formula  space group  system  method  remark  reduction of the lattice thermal conductivity at 300 K [%]  added thermal resistivity at 300 K [m K/kW]
cubic C  Fd-3m, cubic  F on a lattice site, charge state q = 0, spin S = 1/2, defect density 1×10²⁰ cm⁻³  PBEsol (partly with r2SCAN force constants) + T-matrix and Boltzmann transport  the same calculation in r2SCAN missed its lab check; leaves out scattering by the defect's spin or reorientation; from a small supercell, whose images affect the defect strongly  73  1.2